| Formula | Space group | Theory | Result |
|---|---|---|---|
| Zr2FeNi | Amm2 | DFT-r2SCAN | magnetization 0.19 T; spin polarization of the density of states at the Fermi level -30 % |
| RbPb2LaBr8 | P2/m | r2SCAN+rVV10 | E_f -1.55 eV atom⁻¹ |
| Ti6WCo5 | Cmmm | DFT-r2SCAN | E_f -0.32 eV atom⁻¹ |
| Li3BiZn2O6 | C2/m | r2SCAN shifted to the HSE06 gap | refractive index n (λ → ∞) 1.98; electronic contribution to the dielectric constant 3.93; 589 nm refractive index 2.04; long-wavelength birefringence 0.062; refractive-index anisotropy at 589 nm 0.066; Abbe number 24 |